Compound  Space group  Method  Result
Na2Sr3CeS6  C2/m, no. 12  r2SCAN with spin–orbit coupling  valence split off energy 0.059 eV; valence spin splitting 0.00 meV; valence spin splitting coefficient α 0.00 eV Å; conduction spin splitting 0.00 meV; conduction spin splitting coefficient α 0.00 eV Å
BaSrHgSb2  Cmc21, no. 36  r2SCAN with spin–orbit coupling  valence split off energy 0.57 eV; valence spin splitting 31 meV; valence spin splitting coefficient α 1.1 eV Å; conduction spin splitting 18 meV; conduction spin splitting coefficient α 0.70 eV Å
LiCu3HfS4  P-43m, no. 215  r2SCAN with spin–orbit coupling  valence split off energy 0.096 eV; valence spin splitting 0.00 meV; conduction spin splitting 0.00 meV
Cs2SiBr6  Fm-3m, no. 225  r2SCAN with spin–orbit coupling  valence split off energy 0.31 eV; valence spin splitting 0.00 meV; valence spin splitting coefficient α 0.00 eV Å; conduction spin splitting 0.00 meV; conduction spin splitting coefficient α 0.00 eV Å
Sr6Se5S  C2/m, no. 12  r2SCAN with spin–orbit coupling  valence split off energy 0.36 eV; valence spin splitting 0.00 meV; valence spin splitting coefficient α 0.00 eV Å; conduction spin splitting 0.00 meV; conduction spin splitting coefficient α 0.00 eV Å
NaLi2Cl3  I4/mmm, no. 139  r2SCAN with spin–orbit coupling  valence split off energy 0.13 eV; valence spin splitting 0.00 meV; valence spin splitting coefficient α 0.00 eV Å; conduction spin splitting 0.00 meV; conduction spin splitting coefficient α 0.00 eV Å
CuAuGa2Te4  I-4, no. 82  r2SCAN with spin–orbit coupling  valence split off energy 0.54 eV; valence spin splitting 0.00 meV; valence spin splitting coefficient α 0.14 eV Å; conduction spin splitting 0.00 meV; conduction spin splitting coefficient α 0.51 eV Å
Li3Sc3ZrSe8  R-3m, no. 166  r2SCAN with spin–orbit coupling  valence split off energy 0.44 eV; valence spin splitting 0.00 meV; valence spin splitting coefficient α 0.00 eV Å; conduction spin splitting 0.00 meV; conduction spin splitting coefficient α 0.00 eV Å
Ag2CrO4 (silver chromate)  Fd-3m, no. 227  r2SCAN with spin–orbit coupling  valence split off energy 0.078 eV; valence spin splitting 0.00 meV; valence spin splitting coefficient α 0.00 eV Å; conduction spin splitting 0.00 meV; conduction spin splitting coefficient α 0.00 eV Å
HgCdSe2  I-42d, no. 122  r2SCAN with spin–orbit coupling  valence split off energy 0.29 eV; valence spin splitting 5 meV; conduction spin splitting 0.00 meV; conduction spin splitting coefficient α 0.37 eV Å
cubic potassium hexachlorostannate  Fm-3m, no. 225  r2SCAN with spin–orbit coupling  valence split off energy 0.069 eV; valence spin splitting 0.00 meV; valence spin splitting coefficient α 0.00 eV Å; conduction spin splitting 0.00 meV; conduction spin splitting coefficient α 0.00 eV Å
MgZn3Se4  I-42m, no. 121  r2SCAN with spin–orbit coupling  valence split off energy 0.37 eV; valence spin splitting 0.00 meV; conduction spin splitting 0.00 meV
Zn3BeS4  I-42m, no. 121  r2SCAN with spin–orbit coupling  valence split off energy 0.064 eV; valence spin splitting 0.00 meV; conduction spin splitting 0.00 meV
MgZnSe2  R3m  r2SCAN with spin–orbit coupling  valence split off energy 0.37 eV; valence spin splitting 0.00 meV; conduction spin splitting 0.00 meV
Ac2SeSF2  P-3m1, no. 164  r2SCAN with spin–orbit coupling  valence split off energy 0.50 eV; valence spin splitting 0.00 meV; valence spin splitting coefficient α 0.00 eV Å; conduction spin splitting 0.00 meV; conduction spin splitting coefficient α 0.00 eV Å
KSr2LaSe4  P2/m, no. 10  r2SCAN with spin–orbit coupling  valence split off energy 0.33 eV; valence spin splitting 0.00 meV; valence spin splitting coefficient α 0.00 eV Å; conduction spin splitting 0.00 meV; conduction spin splitting coefficient α 0.00 eV Å